Simulation summary

compound; space group; case; theory; remark; eQV_zz/h for ⁴³Ca [MHz]; local spin population from Voronoi analysis [electrons]
wurtzite gallium nitride; P6_3mc, no. 186; Ca_Ga-Fe_Ga pair, charge +1, spin 5/2, about Cs symmetry, nucleus: Ca with 4 N at 2.20 to 2.31 Å, part of the defect, 3.2 Å from the atom with the most spin; PBEsol on HSE06 geometries; "the ground state is unsure; not a gapped ground state in this method"; -1.99; 0.035